First-principles data

crystal & symmetry & theory & density of states at the Fermi energy [per eV per atom] \\
\hline
CuCoTiS₄ & Imma & DFT (r2SCAN) & 0.034 \\
YAg₃ & Pm-3n & DFT (r2SCAN) & 0.052 \\
tetragonal molybdenum nickel boride & - & DFT (r2SCAN) & 0.39 \\
RhZn₅ & Immm & DFT (r2SCAN) & 0.20 \\
Ag₂CoCr₂S₆ & C2/m & DFT (r2SCAN) & 0.067 \\
Cu5ZnAl2 & I41/amd & DFT (r2SCAN) & 0.21 \\
La₂PdAl₂ & C2/m & DFT (r2SCAN) & 0.73 \\
YHf₂Pd₉ & P4/mmm & DFT (r2SCAN) & 0.12 \\
TaWNi₆ & Pmm2 & DFT (r2SCAN) & 0.56 \\
TiNiPd₂Pt₂ & Pmc2₁ & DFT (r2SCAN) & 0.55 \\
Pd2Bi3 & R-3c & r²SCAN+rVV10 & 0.50 \\
Ti₃Mn₅P₄ & Pm & DFT (r2SCAN) & 0.51 \\
In₆GaBi₂ & C2/m & r²SCAN+rVV10 & 0.44 \\
LaPdAlGe₂ & I-4m2 & DFT (r2SCAN) & 0.61 \\
TbNi₁₀Si₂ & P4/nmm & DFT (r2SCAN) & 0.78 \\
Y2Ru3Ga & P63/mmc & DFT (r2SCAN) & 0.57 \\